m-phase HfO2 (P21/c) containing lanthanum at 3.12% and vanadium at 3.12% of all cations, stress-free, one quasi-random Hf30LaVO64 cell by r2SCAN+rVV10 → average transverse effective charge Z*T of La 4.32 e, average transverse effective charge Z*T of Hf 5.17 e, average transverse effective charge Z*T of V 5.39 e, average transverse effective charge Z*T of O -2.58 e
Langmuir–Hinshelwood step NH3* + F* → NH2* + HF* on the (111) surface of Rh precovered with 11.9 F per nm², 1.01 nm² cell by rev-vdW-DF2 (remark: this method missed its lab check on clean surfaces' barriers; the barrier may be too high, as the path starts above the reactants' lowest state; the saddle has no imaginary mode on a rigid slab; it binds differently on the clean surface) → transition-state energy relative to that on the clean surface, both referenced to the gas phase 1.00 eV